Simulation summary

At the PBE0-D3(BJ)//ωB97X-D3(BJ) level, dissociative electron ionisation of isolated MoO₂(NH₂)₂ (products: MoO₂(NH₂), NH₂⁺, 2 e⁻) (remark: not checked against measurements) shows a thermochemical onset at 0 K of 14.83 eV.
At the ωB97M-V//ωB97X-D3(BJ) level, the gas-phase dissociative electron attachment e⁻ + 4-CF3C6H4NH2 → C6H6N⁻ (SMILES Nc1cc[c]cc1) + CF3 (parent molecule: 4-(trifluoromethyl)aniline) (remark: not checked against measurements) shows a thermochemical onset at 0 K of 3.92 eV.
According to ωB97M-V//ωB97X-D3(BJ), the gas-phase ion-pair formation e⁻ + GaMe2Ph → GaMe2⁺ + Ph⁻ + e⁻ (remark: not checked against measurements) has a thermochemical onset at 0 K of 8.51 eV.
According to B2GP-PLYP-D3(BJ)//ωB97X-D3(BJ), the gas-phase dissociative ionization e⁻ + dmp → (CH3)2NCH2CH2⁺ (rearranged) + CH2 + 2 e⁻ (parent molecule: 3-dimethylaminopropyl radical) (remark: not checked against measurements) has a thermochemical onset at 0 K of 8.77 eV.
According to B2GP-PLYP-D3(BJ)//ωB97X-D3(BJ), the gas-phase ion-pair formation e⁻ + MoO2Cl(NEt2) → MoOCl(NEt2)⁺ + O⁻ + e⁻ (remark: not checked against measurements; spin-contaminated) has a thermochemical onset at 0 K of 12.80 eV.
According to B2GP-PLYP-D3(BJ)//ωB97X-D3(BJ), the reaction In(NH₂)₃(g) + e⁻ → In(NH₂)₂⁺(g) + NH₂⁻(g) + e⁻ (remark: not checked against measurements) has a thermochemical onset at 0 K of 9.01 eV.
According to r2SCAN-D4//ωB97X-D3(BJ), dissociative electron ionisation of isolated TaCl(OH) (products: TaCl, OH⁺, 2 e⁻) (remark: not checked against measurements; includes a large, rough spin-orbit shift; a ground state's spin is unsure) has a thermochemical onset at 0 K of 18.87 eV.
According to ωB97M-V//ωB97X-D3(BJ), the gas-phase dissociative electron attachment e⁻ + SiF4(NH3) → SiF3(NH3)⁻ (as loosely held pieces) + F (remark: not checked against measurements) has a thermochemical onset at 0 K of 4.51 eV.
According to ωB97M-V//ωB97X-D3(BJ), the gas-phase dissociative electron attachment e⁻ + PtHMe3 → PtHMe2⁻ + CH3 (remark: not checked against measurements) has a thermochemical onset at 0 K of -0.28 eV.
At the r2SCAN-D4//ωB97X-D3(BJ) level, the gas-phase dissociative electron attachment e⁻ + ScCl2(OEt) → ScCl(OEt)⁻ + Cl (remark: not checked against measurements) shows a thermochemical onset at 0 K of 4.37 eV.
At the PBE0-D3(BJ)//ωB97X-D3(BJ) level, the process Cu(O₂CH)₂(g) + e⁻ → Cu(O₂CH)(g) + O₂CH⁺(g, rearranged) + 2e⁻ (remark: not checked against measurements) shows a thermochemical onset at 0 K of 11.20 eV.
At the r2SCAN-D4//ωB97X-D3(BJ) level, the gas-phase reaction e + BaF → Ba⁺ + F + 2e (remark: not checked against measurements) shows a thermochemical onset at 0 K of 11.28 eV.